{"compound": "Sr2YNbO6", "space_group": "P21/c", "system": "(001) surface", "method": "r2SCAN+rVV10", "surface energy σ [J m⁻²]": 1.33}
{"compound": "(110) tetragonal VNi surface", "space_group": "P4/mmm", "system": "no spin", "method": "r²SCAN", "surface energy σ [J m⁻²]": 2.90}